## rhombohedral Nb3MoS8 (space group R3m)
rVV10 results
remark: doubtful: the cell and its end members may not have kept one structure
energy of mixing ΔE_mix (reference states: MoS2 and NbS2, both in space group R3m): 4.899 meV/atom

## monoclinic NbMoS4 (space group Pm)
rev-vdW-DF2 results
remark: doubtful: it includes the strain energy of another functional's geometry
energy of mixing ΔE_mix (reference states: MoS2 and NbS2, both in space group R3m): 4.461 meV/atom